Crystal  Space group  System  Method  Result
BiRuTaO7  C2  -  r2SCAN+rVV10  volume per atom 13.8 A^3/atom
Sb3S4  P21/c  -  r2SCAN+rVV10  enthalpy of formation -0.30 eV atom⁻¹
Ti2NbSn  P42/mmc  -  DFT (r2SCAN)  computed electronic band gap 0.00 eV
monoclinic InV₃O₈  C2/c  -  r2SCAN+U  max. atomic moment 1.50 Bohr magnetons; saturation magnetic polarisation Js 0.15 T; energy by which FM order is favored over the best competing order 1 meV per magnetic atom
cubic GaV₃Mo₁₆S₃₂  P4̄3m  -  a learned potential, on a structure that the potential relaxed and DFT didn't  volume after relaxation with a machine-learning interatomic potential instead of DFT 17.63 A^3/atom; MLIP formation energy (MLIP-relaxed structure, no DFT relaxation) -0.862 eV atom⁻¹; MLIP energy above competing phases (MLIP-relaxed structure, no DFT relaxation) 71 meV per atom
CuFeGaRhO5  P3m1  -  HSE06+D3  volume per atom 10.8 A^3/atom
ε-titanium monoxide  -  plane: (0 0 1), along: 1 0 0  DFT (r2SCAN)  τ_ideal on (001) along [100] 20.2 GPa; shear strain γ at the maximum of the stress–strain curve 20 %
orthorhombic LaBiFe₄O₉  Pmc2₁  -  r2SCAN+U  volume per atom 13.6 A^3/atom
Cr6Co3NiSi2C2  Ima2  (031) surface  DFT (r2SCAN)  specific surface energy 2.75 J/m²
Co6PdPt  Fm-3m  -  DFT (r2SCAN)  enthalpy of formation -0.02 eV atom⁻¹
orthorhombic Na₂BeO₂ (sodium beryllate)  Ibam  -  DFT (r2SCAN)  shear modulus μ 49 GPa; elastic modulus (E) 124 GPa
Rb3Na2SiP3  Cmce  -  DFT (r2SCAN)  high-frequency dielectric constant ε∞ (r2SCAN) 5.37
trigonal BiCuInSe₄  P3̄m1  -  r2SCAN+rVV10  enthalpy of formation -0.40 eV atom⁻¹
ScRe3Fe8Be4  Pm-3m  -  DFT (r2SCAN)  volume per atom 12.0 A^3/atom
SrMoO2  P4/mmm  -  r2SCAN+U  volume per atom 14.8 A^3/atom
TaNbO4  Pc  (010) surface  DFT (r2SCAN)  IP 4.97 eV
tetragonal Mn₂Ir₃Al₂  I4/mmm  -  DFT (r2SCAN)  crystal density 12.80 g/cm3; energy relative to competing phases 13 meV per atom; cohesion energy 5.77 eV atom⁻¹; total DOS at the Fermi energy 0.18 per eV per atom
hexagonal ScAgGa  P6₃/mmc  -  r2SCAN+rVV10  volume per atom 18.1 A^3/atom
trigonal In₂GeTe₄  P3̄  -  r2SCAN+rVV10  crystal density 5.87 g/cm3; energy relative to competing phases 19 meV per atom; cohesion energy 3.07 eV atom⁻¹
trigonal Nb₄V₃Mn₁₁  P3̄m1  (0001) surface  DFT (r2SCAN)  specific surface energy 2.36 J/m²
CuCd3Os4O13F  Cm  -  r2SCAN+U  magnetic moment per atom 0.01 μB per atom
rhombohedral NbFeC₂  R3̄m  double counting: fixed, bands: pbesol, kelvin: 600  PBEsol+DMFT at 600 K with a fixed double counting, paramagnetic  paramagnetic DMFT band gap 0.0 eV; DMFT mass enhancement 1.40; Sommerfeld constant per formula unit calculated within DMFT 8.3 mJ/(mol K²); maximum persistent local magnetic moment along one axis in the paramagnetic state (DMFT) 0.40 Bohr magnetons; largest instantaneous local magnetic moment along one axis from DMFT 1.69 Bohr magnetons
orthorhombic CoAl₂  Cmmm  spin-unpolarized  DFT (r2SCAN)  crystal density 4.88 g/cm3; cohesion energy 4.19 eV atom⁻¹; total DOS at the Fermi energy 0.393 per eV per atom
TlYNbO2  P1  -  DFT (r2SCAN)  enthalpy of formation -2.26 eV atom⁻¹